First-principles data

At the PBEsol level, V_Zr^{0} in LaZrAs in #129 (24-atom cell, from the pure elements) shows a defect formation energy of 1.5 eV.

At the r²SCAN level, V_Se^{0} (site 1 of 2) in Zn6SSe2Te3 in #6 (24-atom cell, from the pure elements) (remark: doubtful: it includes the strain energy of another functional's geometry) shows a defect formation energy of 3.7 eV.

According to HSE06, O_i^{0} in TiAl7 in #225 (32-atom cell, Al-rich) (remark: doubtful: it includes the strain energy of another functional's geometry) has a defect formation energy of -3.5 eV.

At the LDA level, V_Sb^{0} in ordered GaAs0.6Sb0.4 in #8 (30-atom cell, from the pure elements) (remark: doubtful: it includes the strain energy of another functional's geometry) shows a defect formation energy of 3.0 eV.

According to LDA, P_i^{0} in Ba2Pd6SiP in #166 (30-atom cell, from the pure elements) (remark: doubtful: it includes the strain energy of another functional's geometry) has a defect formation energy of -0.1 eV.

At the PBEsol level, O_i^{0} in Cs2InCrBr6 in #225 (30-atom cell, from the pure elements) (remark: not the ground state) shows a defect formation energy of -0.1 eV.

At the r²SCAN level, a neutral Ca-on-Pd antisite (site 1 of 4) in BaCa3Pd8 in P3m1 (36-atom cell, from the pure elements) shows a defect formation energy of 0.7 eV.

At the r²SCAN level, a neutral Ga-on-Zr antisite (site 1 of 2) in Zr6GaAl in P-6m2 (48-atom cell, from the pure elements) shows a defect formation energy of -0.3 eV.

At the BLYP level, V_Ti^{0} in Ti4Nb4Rh in #139 (27-atom cell, from the pure elements) (remark: doubtful: it includes the strain energy of another functional's geometry) shows a defect formation energy of 1.8 eV.

At the PET-OMAD-S (machine-learned potential) level, a neutral Ga vacancy (site 3 of 4) in Ga2AlPSb2 in P1 (36-atom cell, from the pure elements) shows a defect formation energy of 2.3 eV.

At the rVV10 level, a neutral Se interstitial in HfZr3S4Se4 in P1 (24-atom cell, from the pure elements) (remark: doubtful: it relaxed to a cell whose proportions differ from the given one's by over 8%) shows a defect formation energy of 1.7 eV.

At the r²SCAN level, V_C^{0} (site 2 of 2) in TiMoC in #160 (24-atom cell, from the pure elements) shows a defect formation energy of 1.9 eV.